DFT results

Formula  System  Theory  Remark  Principal ¹⁷⁷Hf hyperfine value (smallest in size) [MHz]  Principal ¹⁷⁷Hf hyperfine value (middle in size) [MHz]  Principal ¹⁷⁷Hf hyperfine value (largest in size) [MHz]
monoclinic HfO2  lutetium-niobium pair (LuHf–NbHf), charge -1, spin 1/2, about C1 symmetry, nucleus: Hf with 7 O at 2.01 to 2.27 Å, 3.4 Å from the atom with the most spin  hybrid DFT (HSE06)  hardly checked against measurements for such a metal; the isotropic part lacks core polarization  5.26  5.97  7.16